Computed values

Within HSE06 hybrid DFT, Mo5Cu (C2/m) is found to have a DOS near EF (about ±0.2 eV) of 0.551 states/eV per atom.

Within r2SCAN meta-GGA, Zr3Ga4 (Immm) (+1% biaxial (001) strain at constant perpendicular cell length) is found to have a DOS near EF (about ±0.2 eV) of 0.426 states/eV per atom, an E(ε) − E(0) of 3.046 meV per atom and an avg. in-plane stress (+ = tension) of 2.730 GPa.

Cu3Ag (Pmmn) (with the lattice vectors of Cu3In) was studied in r2SCAN+SOC, where its DOS near EF (about ±0.2 eV) equals 0.324 states/eV per atom.

LaYNi4Ga2 (P-6m2) was studied in HSE06 hybrid DFT, where its DOS near EF (about ±0.2 eV) equals 0.462 states/eV per atom, its isotropic shear modulus μ (Hill approximation) equals 36.49 GPa, its VRH-averaged elastic modulus E equals 96.95 GPa, its elastic stiffness c11 equals 181.6 GPa, its elastic stiffness c12 equals 87.30 GPa and its elastic stiffness c13 equals 52.60 GPa.